First-principles data

compound  space group  functional  ⟨dNN⟩ for O [Å]  ⟨dNN⟩ for S [Å]
Ag2ZnSiSO3  Pc, monoclinic  r2SCAN  1.620  2.201